Computed values

crystal; space group; case; functional; remark; result
orthorhombic Pd4Pt2Ge3; Amm2, #38; -; r2SCAN+SOC; doubtful: the cell and its end members may not have kept one structure; energy of mixing from Pt2Ge and Pd2Ge in the P-62m structure -42.77 meV/atom
Pb2PdCl6; P21/c; (001) surface, 8.1 Å film; r2SCAN; -; electron affinity 4.85 eV